Simulation summary

Compound  Case  Theory  Remark  Result
(101) surface of α-cristobalite SiO2 with a single-silanol density of 4.9 nm⁻²  C atom (in C4H10AlO4; bonded to 3 H and Al) of the adsorbed product of the step O-AlMe(OiPr)* + O3 → O-AlMe(OCMe2-OOOH)* (earlier: AlMe2(OiPr) monomer binds at O-H and loses Me as CH4), θ = 0.61 nm⁻²  r2SCAN ΔSCF on r2SCAN+rVV10 geometries  not checked against measurements; the product may have lower forms  C 1s CLS (reference: C bonded to 3 H and Al in AlMe2(OiPr) gas) -0.61 eV; initial-state part of the C 1s shift (relative to C bonded to 3 H and Al in gaseous AlMe2(OiPr)) -0.05 eV; final-state (screening) part of the C 1s shift (relative to C bonded to 3 H and Al in gaseous AlMe2(OiPr)) -0.56 eV
clean Ru(0001) surface  C atom (bonded to H, N and 2 C; C-N 1.44 Å, C-C 1.52 Å) of intact adsorbed SiH3(NiPr2), θ = 0.99 nm⁻²  PBEsol ΔSCF on r2SCAN+rVV10 geometries  not checked against measurements; at best metastable, as a reacted form is lower  core-level C 1s binding-energy shift (relative to C bonded to H, N and 2 C in gaseous SiH3(NiPr2), after adding the adsorbate-free surface's work function) -0.91 eV